{"formula": "scheelite-type KTcO4", "sg": "I41/a", "xc": "r²SCAN", "theoretical density [g/cm³]": 3.31, "E_hull (compound itself excluded from the hull) [meV per atom]": -157, "cohesive energy [eV atom⁻¹]": 4.93}
{"formula": "Hf4CoP", "sg": "Fdd2", "xc": "r²SCAN", "theoretical density [g/cm³]": 12.51, "E_hull (compound itself excluded from the hull) [meV per atom]": 68, "cohesive energy [eV atom⁻¹]": 6.24, "DOS(EF) [per eV per atom]": 0.96}